According to OFR2, a neutral Mo interstitial (Mo_i) in orthorhombic Mo2TiWS8 (Pmm2) (24-site supercell) (remark: doubtful: the cells may differ in a second way, such as a distortion that only some of them made, so their differences needn't come from the stated change) has a N(E) within ~0.4 eV of EF of 0.323 states/eV per atom.
According to TM, a neutral Ba monovacancy (VBa) in cubic BiSnBa2O6 (Fm-3m) (40-site supercell) (remark: doubtful) has a N(E) within ~0.4 eV of EF of 0.083 states/eV per atom.
According to HSE03, Hf-site Co (CoHf) (4-fold site) in tetragonal Hf3Ge2 (P4/mbm) (1 in every 18 substituted) has a N(E) within ~0.4 eV of EF of 0.463 states/eV per atom, a spin polarisation in the vicinity of the Fermi level of -0.05 %, a cell spin magnetic moment of 1.862 μB and a maximum spin magnetic moment on a single atom of 2.082 μB.
According to rVV10, monoclinic Pt2S2SeTe (Cm) has a N(E) within ~0.4 eV of EF of 0.274 states/eV per atom.
At the GAM level, a neutral In-on-Y antisite defect (InY) (site 2 of 2) in monoclinic In3Y (C2/m) (36-site supercell) shows a N(E) within ~0.4 eV of EF of 0.427 states/eV per atom.
According to OFR2, trigonal SnGeSi4 (P-3m1) has a N(E) within ~0.4 eV of EF of 0.102 states/eV per atom.
At the r²SCAN+SOC level, In-site Ga (GaIn) (site 2 of 2) in rhombohedral InBP2 (R3m) (1 in every 8 substituted) shows a N(E) within ~0.4 eV of EF of 0.053 states/eV per atom.
According to HSE, Ge-site In (InGe) (site 1 of 3) in orthorhombic MnCu3La2Ge4 (C222) (1 in every 12 substituted) has a N(E) within ~0.4 eV of EF of 0.234 states/eV per atom, a spin polarisation in the vicinity of the Fermi level of 19.58 % and a maximum spin magnetic moment on a single atom of 4.223 μB.
At the GGA-PBEsol level, In5Ga2Sb7 (F222) shows a N(E) within ~0.4 eV of EF of 0.423 states/eV per atom.
At the GGA-PBEsol level, Mg15Rh3CuHg2 (C2/m) shows a N(E) within ~0.4 eV of EF of 0.434 states/eV per atom and a ΔE_mix vs. P4/mmm Mg5RhCu and P4/mmm Mg5RhHg of 2.972 meV per atom.
According to mBEEF, Zr-site Ti (TiZr) in orthorhombic Ta3ZrC4 (Pmmm) (1 in every 4 substituted) has a N(E) within ~0.4 eV of EF of 0.314 states/eV per atom.
According to GGA-PBEsol, a neutral Zr vacancy (site 1 of 4) in Zr4VCN4 (P1) (30-atom cell) has a N(E) within ~0.4 eV of EF of 0.327 states/eV per atom.
According to GGA-PBEsol, a neutral In monovacancy (VIn) (site 2 of 3) in tetragonal In7Rh5 (I4mm) (36-site supercell) has a N(E) within ~0.4 eV of EF of 0.607 states/eV per atom.
At the rSCAN level, monoclinic NiCuCo10 (Cm) shows a N(E) within ~0.4 eV of EF of 0.816 states/eV per atom, a spin polarisation in the vicinity of the Fermi level of -68.13 % and a maximum spin magnetic moment on a single atom of 1.922 μB.
At the HSE level, a neutral Ti monovacancy (VTi) in D019 titanium trialuminide (48-site supercell) shows a N(E) within ~0.4 eV of EF of 0.329 states/eV per atom.
At the r²SCAN level, Ge-site As (AsGe) (site 2 of 3) in tetragonal Pt3ZrCa2Ge4 (P-4m2) (12.5% As doping) shows a N(E) within ~0.4 eV of EF of 0.402 states/eV per atom.
At the rev-vdW-DF2 level, tetragonal AgAuMg2Ba (I4mm) shows a N(E) within ~0.4 eV of EF of 0.493 states/eV per atom.
According to r²SCAN, a neutral Pd-on-Sn antisite defect (PdSn) in tetragonal Sn2Pd9Fe (P4/mmm) (24-site supercell) has a N(E) within ~0.4 eV of EF of 0.688 states/eV per atom, a spin polarisation in the vicinity of the Fermi level of -15.05 %, a cell spin magnetic moment of 9.275 μB and a maximum spin magnetic moment on a single atom of 3.632 μB.
According to GGA-PBEsol, O-site N (NO) (site 3 of 4) in monoclinic Ti6O7 (C2/m) (1 in every 14 substituted) has a N(E) within ~0.4 eV of EF of 0.391 states/eV per atom.
According to r²SCAN, D022 VPt3 (I4/mmm) has a N(E) within ~0.4 eV of EF of 0.848 states/eV per atom, a spin polarisation in the vicinity of the Fermi level of 36.34 % and a maximum spin magnetic moment on a single atom of 1.326 μB. As measured, VPt3 (phase not stated) has an ordered moment of 1 μB (for V, 1.7 K, atomically ordered).
At the AM05 level, Si-site Na (NaSi) in hexagonal Y5Si3 (P63/mcm) (16.7% Na doping) shows a N(E) within ~0.4 eV of EF of 0.856 states/eV per atom.
At the PBEsol+D3(BJ) level, Cu-site Ag (AgCu) in L12 Cu3Au (1 in every 24 substituted) shows a N(E) within ~0.4 eV of EF of 0.297 states/eV per atom.
According to HSE, Hf substituting for Sc (8-fold site) in Sc4PtZn2Ga (R-3m) (1 in 16) has a N(E) within ~0.4 eV of EF of 0.370 states/eV per atom.
At the r²SCAN level, Pt-site Ag (AgPt) (next to 4 Mg and 8 Pt) in orthorhombic Pt3Mg (Cmmm) (2.78% Ag doping) shows a N(E) within ~0.4 eV of EF of 0.608 states/eV per atom.